Computed values

| crystal | symmetry | case | method | work function [eV] |
|---|---|---|---|---|
| (101)-oriented tetragonal Rh₂KP₂ surface | I4/mmm, No. 139 | 7.4 Å thick film | PBEsol | 4.4 |